Within rev-vdW-DF2, solid Yb(C11H21Si2)3 (C11H21Si2 has SMILES C[Si](C)(C)c1cc[c-]([Si](C)(C)C)c1) (molecular solid, P21/c, 4 f.u. per primitive cell) is found to have an average length of the Yb–C bonds of 2.662 Å, a min. intermol. C-H dist. of 2.71 Å, a closest intermolecular H···H contact of 2.25 Å and a closest intermolecular C···C contact of 3.48 Å.